Computed values

| crystal | symmetry | case | theory | result | measured |
|---|---|---|---|---|---|
| hcp Fe | - | - | GGA-PBEsol | near-Fermi-level density of states (DOS, window half-width ≈ 0.2 eV) 1.175 states/eV per atom; average band velocity magnitude at EF 3.710 10⁵ m/s; shear modulus (VRH average) 206.1 GPa; aggregate Young's modulus Y (VRH) 510.4 GPa | Fe (Im-3m): shear modulus = 81.4 GPa (293 K), Young's modulus = 210 GPa (welded) |
| IrRhCu6 | P-6m2, #187 | at 12 GPa | GGA-PBE | near-Fermi-level density of states (DOS, window half-width ≈ 0.2 eV) 0.866 states/eV per atom | - |
| TbTe2 | P4/nmm, #129 | +1.5% biaxial strain in the (001) plane | GGA-PBEsol | near-Fermi-level density of states (DOS, window half-width ≈ 0.2 eV) 2.726 states/eV per atom; spin polarization near the Fermi level -93.43 %; maximum site-projected spin moment 5.664 Bohr magnetons; mean in-plane stress (negative in compression) 1.926 GPa | - |
| Ti2N | P-3m1, #164 | - | GGA-PBE | near-Fermi-level density of states (DOS, window half-width ≈ 0.2 eV) 1.068 states/eV per atom; average band velocity magnitude at EF 2.094 10⁵ m/s | - |
| SiGe | P63/mmc, #194 | - | GGA-PBEsol | near-Fermi-level density of states (DOS, window half-width ≈ 0.2 eV) 0.367 states/eV per atom; average band velocity magnitude at EF 11.01 10⁵ m/s; E − E(P-6m2) 242.1 meV per atom | - |
| HfNi2Si2 | I4/mmm | +1% uniaxial strain along [001] | r²SCAN | near-Fermi-level density of states (DOS, window half-width ≈ 0.2 eV) 0.504 states/eV per atom | - |
| W6Mo | Fmmm, #69 | +2% biaxial strain in the (010) plane | GGA-PBE | near-Fermi-level density of states (DOS, window half-width ≈ 0.2 eV) 0.508 states/eV per atom; E_strain 19.67 meV per atom; mean in-plane stress (negative in compression) 9.432 GPa | - |
| L10 TiGa | P4/mmm | +1.6% biaxial strain in the (001) plane | GGA-PBEsol | near-Fermi-level density of states (DOS, window half-width ≈ 0.2 eV) 0.718 states/eV per atom; average band velocity magnitude at EF 4.164 10⁵ m/s; E_strain 4.796 meV per atom; mean in-plane stress (negative in compression) 3.092 GPa | - |